Computed values

With PBEsol, we obtain for Ag2InBS4 (space group I-4) (+2% biaxial strain in the (001) plane) a lowest optical phonon at the zone centre (negative if imaginary) of 26.09 cm⁻¹.

Calculations on Zr2TaNbO8F2 (space group P2, monoclinic) with r²SCAN (remark: doubtful) yield a hole mass (harmonic mean over directions) of 2.107 m_e.

With PBEsol, we obtain for AlPbO3 (space group P-31m, trigonal) (remark: without LO-TO splitting) a highest zone-center phonon of 663 cm-1.

Calculations on MgZn4S4Se (space group R3m) with HSE06 yield a calculated smallest direct gap of 2.931 eV.

Calculations on PtPd2In (space group P4/mmm, tetragonal) with r²SCAN yield an elastic constant C13 of 161.2 GPa, an elastic constant C33 of 220.1 GPa, an elastic constant C44 of 80.79 GPa, a Poisson's ratio (Hill average) of 0.366, a longitudinal speed of sound in a polycrystal of 4.322 km/s and a transverse speed of sound in a polycrystal of 1.988 km/s.

With r²SCAN, we obtain for BeZnTe2 (space group P3m1, trigonal) ((0001) biaxial strain, ε_∥ = -2.25%, ε_⊥ = 0) a calculated smallest direct gap of 2.435 eV.

Calculations on Zn4SeS2Te (space group Cm, monoclinic) (uniaxially strained by +1.2% along [100]) with Stillinger-Weber (force field) yield an energy relative to the unstrained cell of 0.927 meV/atom and a uniaxial stress, positive in tension of 1.089 GPa.

With r²SCAN, we obtain for Cs4AuBr3 (space group Cmmm, orthorhombic) a calculated band gap of 3.74 eV.

Calculations on VAu7 (space group Fm-3m, cubic) with HISS yield a density of states within about 0.2 eV of the Fermi level of 0.285 states/eV per atom, a spin polarisation near the Fermi level of -2.80 % and a largest spin moment on one atom of 2.691 μB.

With r²SCAN, we obtain for Rb3AuC4N4 (space group R3c, rhombohedral) a formation energy of -0.27 eV/atom.

Calculations on MoPt5 (space group Cmmm) with PBEsol yield a bulk modulus of 289 GPa.

Calculations on In2Ga2AsSb3 (space group P-4m2, tetragonal) with HSEsol yield a calculated smallest direct gap of 0.353 eV and a hole mass (harmonic mean over directions) of 0.060 m_e.

With MS-B86bl, we obtain for LiKSSe4 (space group I-4) a calculated band gap of 1.41 eV.

With SG4, we obtain for Zn3GeAl (space group P6_3mc, hexagonal) (remark: doubtful: the k-mesh, or the interpolation on it, may be too coarse) a density of states within about 0.2 eV of the Fermi level of 0.280 states/eV per atom.

With PBEsol, we obtain for TlTeS (space group P1, triclinic) (+1.5% (001) biaxial strain) a lowest optical phonon at the zone centre (negative if imaginary) of 34.03 cm⁻¹.

Calculations on NbRu (space group Pmmn) with PBEsol yield a formation energy of 0.09 eV/atom.

With r²SCAN, we obtain for IrCuGaAl (space group Cmme, orthorhombic) an electron-phonon coupling constant λ of 0.188 and an electrons' mean free path at 300 K of 44.40 nm.

Calculations on FeAuF6 (space group R-3, rhombohedral) (+0.8% (10-10) biaxial strain) with PBEsol (remark: without LO-TO splitting) yield a highest zone-center phonon of 503 cm-1.

Calculations on InAl3N3As (space group P3m1, trigonal) with PET-OMAD-S (machine-learned potential) yield a lowest optical phonon at the zone centre (negative if imaginary) of 73.30 cm⁻¹.

With LDA, we obtain for SnZr3SSe7 (space group P3m1, trigonal) a formation energy of -1.15 eV/atom.

With SevenNet-l3i5 (machine-learned potential), we obtain for InAl4SbP4 (space group Cm) a volume of 23.6 Å³/atom.

Calculations on TeSe2 (space group C2/m, monoclinic) (uniaxially strained by +1% along [001]) with optB88-vdW yield an energy relative to the unstrained cell of 0.384 meV/atom and a uniaxial stress, positive in tension of 0.442 GPa.

Calculations on Zr3NbGa2C2 (space group P3m1) with PET-OMat-S (machine-learned potential) yield a volume of 16.4 Å³/atom.

With PBEsol, we obtain for CsZnInCl6 (space group P312) a mean electronic relative permittivity of 2.868, a long-wavelength refractive index (mean over directions) of 1.694 and a birefringence (extraordinary less ordinary index) of -0.120.

Calculations on RuPdZnGa (space group Pmmm) with TPSS yield a density of states within about 0.2 eV of the Fermi level of 0.382 states/eV per atom and a mean Fermi velocity of 5.101 10⁵ m/s.

With rev-vdW-DF2, we obtain for Au6CdAg (space group Cmmm) (remark: doubtful: it includes the strain energy of another functional's geometry) a formation energy of -0.09 eV/atom.

With LDA, we obtain for Sr2Cr3As2O2 (space group I-4m2, tetragonal) (-3% (001) biaxial strain) a magnetic moment of 0.39 μB/atom.

With r²SCAN, we obtain for ZnGeO3 (space group Amm2) (+1% uniaxial strain along [010]) an energy relative to the unstrained cell of 0.904 meV/atom and a uniaxial stress, positive in tension of 2.048 GPa.

With r²SCAN, we obtain for MgGa2Se4 (space group P-42m, tetragonal) a volume of 25.4 Å³/atom.

Calculations on MgCd4S5 (space group I-4) with r²SCAN yield a lattice constant a of 9.220 Å, a lattice constant c of 5.834 Å, a density of 4.247 g/cm³ and a mean distance to the nearest neighbour of 2.496 Å.

With r2SCAN+D3(BJ), we obtain for O (space group P4_2/mnm, tetragonal) (pressurized to 4.5 GPa) (remark: doubtful: two programs disagree under rVV10) a volume of 12.8 Å³/atom.

With r2SCANh, we obtain for TlBiF4 (space group R-3m, rhombohedral) a calculated band gap of 5.03 eV.